Compound	Case	Functional	Remark	Result
polar orthorhombic (space group No. 29) HfO2 co-substituted with Al (12.5% of cation sites) and Ge (6.25% of cation sites) plus compensating O-site vacancies (3.12% of O sites)	zero stress, single Hf26Al4Ge2O62 SQS, lowest-energy unconstrained switching path found, 32 f.u. reversed	DFT (r2SCAN)	not checked against measurements; the polar phase is strongly distorted	switching barrier 24.3 meV per formula unit
the aqueous cleavage of the B-N bond of B(OH)2-NHSiH3 (a cluster model of SiBN) by water (helped by H3PO4)	3 further explicit waters, etchant at 1 mol/L, associative path	LC-ωPBE-D3(BJ)/SMD//B3LYP-D4	this method missed its lab check	Gibbs energy barrier at 25 °C (largest rise from the reactants or any minimum reached first) 62.0 kJ/mol; log10 of the Eyring rate per bond in s⁻¹ (25 °C, 1 mol/L of etchant) 1.9
asymmetric CSL boundary of fcc Cu with an C interstitial, Σ75, 52.2°, (3 -4 0)/(2 -11 10)	number 64 of 70 candidate sites, most stable first, ranked by a machine-learned force field, solute areal density 1.04 nm⁻²	r²SCAN + Landauer transport	this method missed its lab check on pure metals' clean boundaries; may depend on the cell's size; may not be converged	specific resistance added to the clean boundary's 0.067 fΩ m²; specific resistance 0.263 fΩ m²; mean electron reflection probability 23.5 %; Landauer conductance per area 0.8937 ×10¹⁵ S/m²
Cl:Si0.5Ge0.5(100)-2×1 with one terminal Cl on each of the two atoms of every dimer	one impact of a neutral 50 eV Ar atom, incident along the normal, aimed at a point 0.1 Å from the middle of the widest gap between the top atoms, on a line that passes 1.85 Å from Ge 1.2 Å below the top and 0.23 Å from Ge 2.5 Å below the top, slab at 0 K, depths below the host's highest atom, negative above it	r²SCAN molecular dynamics	one trajectory, not a mean	kinetic energy of the projectile (at 26.1 fs) 48.80 eV; kinetic energy of the projectile (at 30.4 fs) 46.29 eV; kinetic energy of the projectile (at 41.2 fs) 6.62 eV; kinetic energy of the projectile (at 88.1 fs) 4.05 eV; kinetic energy of the projectile (at 156.6 fs) 3.33 eV; kinetic energy of the projectile (at 201.6 fs) 3.38 eV